Compound, Space group, System, Method, Strain normal to the (001) plane [%]
tetragonal Al3Sc2In2N7, I4/mmm, +1.5% (001) biaxial strain, r²SCAN, -1.151